polar Pca2₁ phase of Hf0.5Zr0.5O2 with 6.25 cat.% Ca and 12.5 cat.% Nb, zero stress, single Hf13Zr13Nb4Ca2O64 SQS, homogeneous polarization switching via Pbcm, O ions crossing the cation planes by r2SCAN meta-GGA (remark: not checked against measurements) -> polarization reversal barrier 147.0 meV per formula unit, energy of the polarization-reversed state with respect to the starting state, for a fixed dopant arrangement 3.2 meV per formula unit, half the switched polarization along c 69.4 μC/cm2
the fifth transition state in the aqueous cleavage of the Si-N bond of Si(NH2)F2-N(SiH3)2 (a cluster model of silicon nitride) by water (helped by H3PO4), 3 further explicit waters, etchant at 1 mol/L, associative path; at this point: H transfer by B3LYP-D4/C-PCM -> Si–N_LG distance (LG: leaving group) 1.809 Å, absolute value of the imaginary frequency 986 1/cm
(001)-(2×1) surface of Si, clean away from the reaction site, reaction H* + H* → H2(g) (recombinative desorption) at the two atoms of one dimer (Si-H and Si-H), 2.36 nm² surface cell by rev-vdW-DF2//r2SCAN+rVV10 (remark: not checked against measurements) -> reaction energy to the separated products 1.82 eV, E_rxn, adsorbed final state, no desorption 1.76 eV, E_des of the gaseous product 0.07 eV
aqueous equilibrium [VO3(OH)]²⁻ ⇌ [VO4]³⁻ + H⁺ by ωB97M-V/SMD//B3LYP-D4 with 12 explicit outer waters (remark: this method missed its lab check; the method's mean absolute error on like measurements is 1.6 log units) -> acid ionization constant (pK_a) at 25 °C 14.2, standard Gibbs free energy of reaction at 25 °C 80.9 kJ/mol
amorphous HfO2 with 6.7×10¹⁴ F atoms/cm², reaction Hf(py)2* + 4 F* → Hf vacancy + HfF4(py)2(g) (py = pyridine) at a top Hf atom (originally bonded to 5 F and 1 O), 1.19 nm² surface cell by rev-vdW-DF2//r2SCAN+rVV10 (remark: not checked against measurements; a state may be metastable; one patch of a glass that a learned potential made; the surface is metastable, as it has a lower form) -> etch product desorption energy 3.57 eV
Lu3Cu3Ga8 (No. 71), r2SCAN-optimized geometry with lattice parameters a < b < c by r2SCAN meta-GGA -> average carrier speed at the Fermi level 5.36 ×10⁵ m/s
amorphous InGaZnO4 (cooled at 3 K/ps), O atom (bonded to 2 In and 2 Zn; 3.64 Å from the defect) at interstitial H (charge -1; as H on metal; nearest metals In at 1.9 Å, In at 2.0 Å, Ga at 2.7 Å, Ga at 2.8 Å and Zn at 3.0 Å) by r2SCAN meta-GGA (remark: such values missed their lab check; a learned potential made the glass; usually not the lowest form at this charge) -> ¹⁷O C_Q 3.81 MHz, ηQ 0.14
fragmentation of an isolated SbO2(OH) molecule into SbO2⁻ and OH upon electron attachment by r2SCAN-D4//ωB97X-D3(BJ) (remark: not checked against measurements) -> reaction threshold energy from thermochemistry at 0 K -0.66 eV
gaseous Zn(NEt2)⁺, triplet, cation of: (diethylamido)zinc by ωB97M-V//ωB97X-D3(BJ) (remark: the singlet is spin-contaminated, so the true gap is probably about twice this; the ion is at best metastable) -> relative electronic energy of the singlet (triplet = 0) 0.09 eV
surface obtained by adsorbing 9.3 HF per nm² on the bare (111) face of bixbyite-structured Y2O3, removal of one surface atom as YF3(g), 1.94 nm² surface cell by RPBE//r2SCAN+rVV10 (remark: not checked against measurements; a rebuilt layer, which a real surface needn't reach; an upper bound) -> removal energy at the easiest site found, with any ligands taken from the surface 2.34 eV
amorphous ternary oxide containing gallium and zinc in a mole ratio of 1 to 1, O atom (bonded to 1 Ga and 2 Zn; 3.90 Å from the defect) at interstitial H (charge -1; as a hydroxyl; nearest metals Ga at 2.4 Å, Zn at 2.4 Å, Zn at 2.7 Å, Zn at 3.1 Å and Zn at 3.2 Å) by HSE06 on r2SCAN geometries (remark: such values missed their lab check; a learned potential made the glass; metals trap two of the electrons, and in HSE06 such forms are almost never as stable as charge +1; includes a lasting rearrangement of the glass) -> ¹⁷O C_Q 4.65 MHz
the gas-phase reaction SiCl3(CH2CH2CH3) + SiH3OSiOSiH3 → SiCl(OSiH3)2(SiCl2(CH2CH2CH3)), second reactant: a molecular model of a twofold Si, which is a silylene; surface modeled: silica by ωB97M-V//ωB97X-D3(BJ) -> Eckart tunnelling correction κ for the highest-energy TS at 100 °C 1, Eckart tunnelling correction κ for the highest-energy TS at 200 °C 1, Eckart tunnelling correction κ for the highest-energy TS at 300 °C 1, Eckart tunnelling correction κ for the highest-energy TS at 400 °C 1
gas-phase formation of Sc(SiH3)Br2 and HBr from ScBr3 and SiH4 by silylation by PW6B95-D3(BJ)//ωB97X-D3(BJ) (remark: not checked against measurements) -> ΔrH(298 K) 221.4 kJ/mol
aqueous [Ru(C5H7O2)(H2O)4]²⁺, octahedral, doublet, ligand bound by 2 carbonyl O; ligand, in any protonation state: acetylacetonate by ωB97M-V/SMD//B3LYP-D4 with 12 explicit outer waters -> total outer-water charge (IAO) 0.63 e
SiH2(NEt2)2 adsorbed on β-Si3N4(0001) with 6.0 F and 6.0 NH per nm², coverage 0.67 per nm², intact by r2SCAN+rVV10 -> adsorbate net charge from Bader analysis 0.06 e, E_vac(after adsorption) − E_vac(before adsorption) -0.31 eV
amorphous In-Ga-Zn oxide (In:Ga:Zn = 3:1:2), O atom (bonded to 2 In and 2 Zn; 2.22 Å from the defect) at interstitial H (charge -1; as a hydroxyl; nearest metals Zn at 2.4 Å, Zn at 2.4 Å, In at 2.6 Å, In at 2.7 Å and In at 2.9 Å) by LAK on r2SCAN geometries (remark: such values missed their lab check; a learned potential made the glass; the structure isn't a minimum in HSE06; it may ionize in a larger cell; metals trap two of the electrons, and in HSE06 such forms are almost never as stable as charge +1; includes a lasting rearrangement of the glass) -> ¹⁷O C_Q -1.54 MHz
oxygen vacancy in Pt(111)/amorphous Al2O3/Pt(111) capacitor stack, N = 9.9×10¹³ cm⁻², a-Al2O3 site coordinated to 4 Al, 5.6 Å from the electrode's outermost plane at interface 1 by r2SCAN meta-GGA (remark: one site in one model; the defect moves or rebonds away from this site; only metastable here) -> defect charge state with EF aligned to the electrode Fermi level 2 e, number of electrons transferred from the defect to the electrode (Bader) 0.88, shortest Al-Al distance across the vacancy 2.65 Å
amorphous InGaZnO_x (In/Ga/Zn molar ratio 4/2/3), In atom (bonded to 5 O; 3.83 Å from the defect) at interstitial H (charge -1; as H on metal; nearest metals Zn at 1.6 Å, In at 1.9 Å, In at 2.4 Å, In at 3.1 Å and In at 3.2 Å) by r2SCAN meta-GGA (remark: such values missed their lab check, which had only other elements; a learned potential made the glass; usually not the lowest form at this charge; includes a lasting rearrangement of the glass) -> quadrupole coupling constant C_Q of ¹¹⁵In 123 MHz, ηQ 0.89
methylated a-SiO2 representing SiOCH, with surface densities of 2.8 nm⁻² for Si-CH3 and 1.4 nm⁻² for OH, reaction O-H* + HfCp2Me2 → O-Hf(C5H5)2Me* + CH4 (HfCp2Me2 = bis(cyclopentadienyl)dimethylhafnium), 1.45 nm² supercell by optB88-vdW//r2SCAN+rVV10 (remark: r2SCAN+rVV10 missed its lab check on barriers; one patch of a glass that a learned potential made; the slab may have a lower form) -> transition-state energy relative to the adsorbed state 0.41 eV, transition-state energy relative to the separated reactants -0.52 eV
Ge(001)-(2×1) surface terminated with hydrogen except at the reaction site, band of the rock of SiH3 bonded to Ge (4 modes per cell) at the reacting site after the step Si2H6(g) → SiH3* + SiH3* (at the two atoms of one dimer (bare Ge and bare Ge)), cell area 2.6 nm² by r2SCAN+rVV10 (remark: the product may have lower forms) -> intensity-weighted ⟨ν̃_harm⟩ 505 1/cm, ν̃_harm with H replaced by ²H 377 1/cm
wurtzite Al0.67Sc0.33N doped with 4.17% B on the cation sites, zero external stress, single Al30Sc16B2N48 SQS cell, lowest-lying free (unconstrained) switching path found, 48-f.u. cell by DFT (PBEsol) (remark: not checked against measurements) -> polarization reversal barrier 49.6 meV per formula unit
the gas-phase dissociative electron attachment e⁻ + AsH2(NEt2) → AsH(NEt2)⁻ + H by B2GP-PLYP-D3(BJ)//ωB97X-D3(BJ) (remark: not checked against measurements) -> reaction threshold energy from thermochemistry at 0 K 1.84 eV
the gas-phase reaction TiH(OMe)3 → Ti(OMe)2 + MeOH by ωB97M(2)//PBE0-D3(BJ) (remark: not checked against measurements; the saddle lies below the separated products; the program warned about an electronic state; the products need a change of spin) -> enthalpy of activation at 298 K (one step) 238.7 kJ/mol
Rh (No. 225), freestanding 0.44 nm (111) film, 2 monolayers, 300 K, transport along [10-1] by RPBE on rescaled r2SCAN geometries (remark: not checked against measurements; the relaxation wasn't fully converged) -> ballistic conductance normalised to width 11.5 G₀/nm, ballistic Landauer conductance per cross-sectional area G/A 2.00 ×10¹⁵ S/m², ballistic G/A as a fraction of the bulk value 0.886, conductivity ratio σ/σ_bulk assuming equal, constant relaxation times 0.665
amorphous ternary oxide containing indium and zinc in a mole ratio of 2 to 1, In atom (bonded to 4 O; to 5 O without the defect; 2.15 Å from the defect) at an O vacancy (charge 0; the missing O was bonded to 3 In and 1 Zn; nearest metals In at 1.7 Å, Zn at 1.8 Å, In at 2.2 Å, In at 3.0 Å and In at 3.3 Å) by r2SCAN meta-GGA (remark: such values missed their lab check, which had only other elements; a learned potential made the glass; it may ionize in a larger cell) -> quadrupole coupling constant C_Q of ¹¹⁵In 217 MHz, ηQ 0.13
Zr–O scission reaction between HF and a water-solvated zirconium silicate cluster (Zr(OH)3-OSi(OH)3), 3 extra explicit H2O, [etchant] = 1 M, incoming ligand coordinates to the metal first by ωB97M-V/SMD//B3LYP-D4 (remark: this method missed its lab check; includes the metal's uptake of water; the metal may hold too few waters; forms with a further bridge, which can be much lower, were left out) -> ΔEel(separated reactants → product complex) -134.4 kJ/mol
bare TiN(100) slab, RuO4 adsorbed on a full inhibitor layer of ethanol (bound by EtOH → C2H5O* + ½ H2; 6.7 per nm²), less one molecule per cell,, 1.78 nm² supercell by transition-state theory on optB88-vdW//r2SCAN+rVV10 (remark: not checked against measurements; with estimated vibrations) -> activation energy for molecular desorption from the Arrhenius equation at 250 °C 5.66 eV, base-10 logarithm of the rate constant for desorption of the intact molecule in s⁻¹ at 150 °C -49.7, base-10 logarithm of the rate constant for desorption of the intact molecule in s⁻¹ at 250 °C -36.8, base-10 logarithm of the rate constant for desorption of the intact molecule in s⁻¹ at 350 °C -28.0
gaseous SiCl2, name: silicon dichloride by PBE0-D3(BJ)//ωB97X-D3(BJ) (remark: this method's mean absolute error is over its lab check's limit) -> adiabatic EA 1.30 eV
gas-phase ion-pair formation e⁻ + InMe2(dmp) → InMe2⁻ + dmp⁺ (rearranged) + e⁻, dmp: 3-dimethylaminopropyl by ωB97M-V//ωB97X-D3(BJ) (remark: not checked against measurements) -> reaction threshold energy from thermochemistry at 0 K 6.99 eV
amorphous ternary oxide containing gallium and zinc in a mole ratio of 1 to 5, O atom (bonded to 3 Zn; 1.80 Å from the defect) at interstitial H (charge -1; as a hydroxyl; nearest metals Zn at 2.4 Å, Zn at 2.4 Å, Zn at 2.6 Å, Zn at 2.6 Å and Zn at 3.3 Å) by LAK on r2SCAN geometries (remark: such values missed their lab check; a learned potential made the glass; it may ionize in a larger cell; metals trap two of the electrons, and in HSE06 such forms are almost never as stable as charge +1; includes a lasting rearrangement of the glass) -> ¹⁷O C_Q 4.23 MHz
Al7BN8 (Cm), Zn on Al's site, an ordered alloy, on the 4b site with 4 N neighbours at a mean 1.90 Å by G0W0 from r2SCAN + r2SCAN relaxation energies (remark: a charge may not be stable; the host's gap may be too narrow; not converged with the cell's size; not checked against measurements) -> E(+3/+2) - E_VBM 0.25 eV
two MnP-type PtSi(010) electrodes joined by 7.5 F atoms per nm², stack order bottom → top, close-packed rows ∥ by PBEsol + SOC + Landauer transport (remark: the same calculation in r2SCAN missed its lab check on sharp joins of pure metals; an idealized interface) -> specific resistance 4.14 fΩ m², mean electron reflection probability 62.6 %, Landauer conductance per unit area 0.1510 ×10¹⁵ S/m²